Computed values

r2SCAN predicts that monoclinic SrCaMgWO6 (Pc, monoclinic) has a net magnetic moment μ of 0.00 μB per atom.
r2SCAN gives Sc17Ir6WO36 (P1) (remark: the magnetic order is undecided) a net magnetic moment μ of 0.05 μB per atom.
r2SCAN gives trigonal TbFe2Al (P-3m1, trigonal) (remark: 4f moments left out) a net magnetic moment μ of 1.08 μB per atom.
r2SCAN+rVV10 gives trigonal Rb2PtC2 (P-3m1, trigonal) a net magnetic moment μ of 0.00 μB per atom.
HSEsol predicts that tetragonal PbMg8Be7Te16 (I-4, tetragonal) has a net magnetic moment μ of 0.00 μB per atom.
r2SCAN gives monoclinic Cu24PtTi3Mo4Se32 (Cm, monoclinic) (remark: the magnetic order is undecided) a net magnetic moment μ of 0.03 μB per atom.
r2SCAN+rVV10 gives monoclinic Ag3Au2 (C2/m, monoclinic) a net magnetic moment μ of 0.00 μB per atom.
r2SCAN predicts that orthorhombic Zr2Co2Al (Immm, orthorhombic) has a net magnetic moment μ of 0.00 μB per atom.
r2SCAN predicts that hexagonal Rb3As (P63/mmc, hexagonal) has a net magnetic moment μ of 0.00 μB per atom.
r2SCAN+U gives tetragonal LiTiVO4 (P4322, tetragonal) a net magnetic moment μ of 0.00 μB per atom.
r2SCAN predicts that trigonal Ti3Ta2C4 (P-3m1, trigonal) has a net magnetic moment μ of 0.00 μB per atom.
r2SCAN predicts that tetragonal AgHg2AlTe4 (I-42m, tetragonal) has a net magnetic moment μ of 0.00 μB per atom.
r2SCAN gives Pm2Se3 (Pnma) (remark: 4f moments left out) a net magnetic moment μ of 0.00 μB per atom.
r2SCAN gives monoclinic ZrGe2O6 (C2/c, monoclinic) a net magnetic moment μ of 0.00 μB per atom.
r2SCAN predicts that TbNi4Cu (Cmmm) (remark: 4f moments left out; the magnetic order is undecided) has a net magnetic moment μ of 0.14 μB per atom.
r2SCAN+rVV10 predicts that cubic Sn15IrTe16 (Im-3m, cubic) has a net magnetic moment μ of 0.00 μB per atom.
r2SCAN predicts that Zr4C3O (C2/m) has a net magnetic moment μ of 0.00 μB per atom.
r2SCAN+rVV10 predicts that Ag2SnTeS2 (Imm2) has a net magnetic moment μ of 0.00 μB per atom.
r2SCAN gives hexagonal K2HfO3 (P63/mcm, hexagonal) a net magnetic moment μ of 0.00 μB per atom.
r2SCAN predicts that orthorhombic Sc4HgS2 (Cmcm, orthorhombic) has a net magnetic moment μ of 0.00 μB per atom.
r2SCAN gives tetragonal Sc4As2O (I4/mmm, tetragonal) a net magnetic moment μ of 0.00 μB per atom.
r2SCAN gives cubic NpIn3 (Pm-3m, cubic) a net magnetic moment μ of 0.00 μB per atom.
r2SCAN+rVV10 predicts that TmNi3As2 (Pmmn) (remark: 4f moments left out) has a net magnetic moment μ of 0.00 μB per atom.
r2SCAN predicts that cubic perovskite SrTaO3 (Pm-3m, cubic) has a net magnetic moment μ of 0.00 μB per atom.
r2SCAN gives tetragonal BaRh2Ge2 (I4/mmm, tetragonal) a net magnetic moment μ of 0.00 μB per atom.
r2SCAN gives RbAg3Ge2 (Pmmn) a net magnetic moment μ of 0.00 μB per atom.
r2SCAN predicts that monoclinic Cu2MoO5 (C2/m, monoclinic) has a net magnetic moment μ of 0.00 μB per atom.
r2SCAN+rVV10 gives orthorhombic Sr2PtGe (Cmcm, orthorhombic) a net magnetic moment μ of 0.00 μB per atom.
r2SCAN+rVV10 gives tetragonal LiAcBi (P4/nmm, tetragonal) a net magnetic moment μ of 0.00 μB per atom.
r2SCAN predicts that hexagonal Sm2RuIr3 (P63/mmc, hexagonal) (remark: 4f moments left out) has a net magnetic moment μ of 0.00 μB per atom.
r2SCAN gives cubic Sr3ZnO (Pm-3m, cubic) a net magnetic moment μ of 0.00 μB per atom.
r2SCAN predicts that orthorhombic MoGaSi (Cmcm, orthorhombic) has a net magnetic moment μ of 0.00 μB per atom.